Simulation summary

Fe2Pt (No. 12) | r2SCAN | average Fe Bader charge: 0.38 e | average Pt Bader charge: -0.75 e
Ag6Ga3Zn2 (No. 166) | r2SCAN | imaginary part of the interband dielectric function at 3 eV: 4.5 | imaginary part of the interband dielectric function at 5 eV: 3.5
La4FeRu3As4O4 (P-42m) | r2SCAN | volume magnetization μ_0M: 0.051 T | spin polarisation P(E_F): 31 %
ordered AgSn0.5Ge0.5Se2 (No. 31) | r2SCAN+rVV10 | m_e*: 0.35 m₀